Simulation summary

RPBE//rev-vdW-DF2 predicts that ScBr3 adsorbed on Sc/Si-terminated ScSi(010) (axes c < a < b) (remark: the same calculation in rev-vdW-DF2 missed its lab check on binding energies; the program warned about an electronic state) has an adsorption free energy in the harmonic approximation at 200 °C and 10 Pa of -1.44 eV, an adsorption free energy in the harmonic approximation at 300 °C and 10 Pa of -1.17 eV and an adsorption free energy in the harmonic approximation at 400 °C and 10 Pa of -0.89 eV. B2GP-PLYP-D3(BJ)//ωB97X-D3(BJ) predicts that the gas-phase dissociative electron attachment e⁻ + BHBr2 → BBr2⁻ + H (remark: not checked against measurements) has a thermochemical onset at 0 K of 2.83 eV.